Within DFT (PBEsol), Sc3Au2Rh [P4/mmm] is found to have a bulk resistivity at room temperature of 21.5 μΩ-cm. Within DFT (PBEsol), Ir₇Rh₂ [P-31m, No. 162] is found to have a bulk resistivity at room temperature of 6.4 μΩ-cm. Ni₃Sb [P6₃/mmc, No. 194] was studied in DFT (r2SCAN), where its bulk resistivity at room temperature equals 17.4 μΩ-cm. Within DFT (PBEsol), ZnAg₆Al [P-6m2, No. 187] is found to have a bulk resistivity at room temperature of 6.1 μΩ-cm.